DFT results

WC gives TaRh2 [Cmcm] a N(E) within ~0.2 eV of E_F of 0.664 states/eV per atom.

revTPSS predicts that Ti₂Mn₈AlGa [P4̄m2, No. 115] has a N(E) within ~0.4 eV of E_F of 1.231 states/eV per atom.

r²SCAN+rVV10 gives a nanosheet of NiPSe₃ [C2/m, No. 12] (1 ML) (remark: not the ground state) a ⟨d_NN⟩ of 2.272 Å, a z_max − z_min of the atomic positions of 3.195 Å and a cell length a of 6.141 Å.

HISS predicts that MoBiF₆ [R3̄, No. 148] has a largest local spin magnetic moment μ_spin of 2.044 μB.

Experiment gives CuGa2O4 (amorphous) an optical gap of 3.59 eV (film, as-deposited by RF sputtering, not crystallized, Tauc plot). r²SCAN0 gives Si at the Ga position (SiGa) (4-fold site) in inverse spinel CuGa₂O₄ [Imma, No. 74] (substituted fraction x = 1/8) (remark: doubtful: the cell isn't fully relaxed) a theoretical largest E_g near the Fermi energy of 2.020 eV, a theoretical energy separation between the highest filled and lowest empty states of 0.000 eV, a M_tot per cell of 3 μB and a largest local spin magnetic moment μ_spin of 0.798 μB.

DFT-HSE06 predicts that Ta5VCr2 [I4/mmm] has an enthalpy of formation of 0.25 eV per atom.

r²SCAN+rVV10 predicts that a neutral missing Br atom (VBr) (2-fold site) in SnBr₂ [Pnma, No. 62] (supercell size: 24 atoms, chemical potential limit: Sn-rich) has an E_form of 1.50 eV.

DFT-PBEsol gives the (110) surface of Mg₂AuAg [Fm3̄m, No. 225] (4.6 Å thick) (remark: doubtful) a N(E) within ~0.2 eV of E_F of 0.538 states/eV per atom.

SOGGA gives LuGe [P2₁/m, No. 11] a N(E) within ~0.4 eV of E_F of 0.433 states/eV per atom.

DFT-r2SCAN gives the (110) surface of ordered Mg₀.₅Zn₀.₅S [I4̄2d, No. 122] (5.9 Å thick) an electron affinity (EA) of 2.93 eV.

DFT-r2SCAN gives Hg at the In position (HgIn) in Zn₂InPN₄ [Pmn2₁, No. 31] (substituted fraction x = 1/4) an energy of substitution of 3.48 eV.

HISS predicts that YAu₃Ga₂ [P1̄, No. 2] has a N(E) within ~0.4 eV of E_F of 0.270 states/eV per atom.